Computed values

ordered Ge₀.₇₅Si₀.₂₅C in Cm, no. 8 / DFT-HSE06 / calculated smallest direct gap: 0.462 eV
AgZn₂AlSe₄(1 0 0) surface in I4̄2m, no. 121, 8.6 Å film / DFT-HSE06 / calculated smallest direct gap: 2.263 eV
CdCN2 in R-3m / DFT (LDA) / calculated smallest direct gap: 2.292 eV
Rb₂ZrBr₆(1 1 1) surface in Fm3̄m, no. 225, 6.1 Å film / DFT-PBEsol / calculated smallest direct gap: 2.896 eV
Zn2AlNO2 in Cmc21, (100) surface, 14.2 Å film / PBEsol+D3(BJ) / calculated smallest direct gap: 1.852 eV
CsRbO in R3m, no. 160 / DFT-HSE06 / calculated smallest direct gap: 2.176 eV
CsIBr₂ (cesium dibromoiodate(I)) in R3̄m, no. 166, (112̄0)-oriented surface, 9.6 Å film / rev-vdW-DF2 / calculated smallest direct gap: 1.712 eV
CaTi₂WO₈(1 0 0) surface in C2/m, no. 12, 7.0 Å film / MGGAC / calculated smallest direct gap: 3.660 eV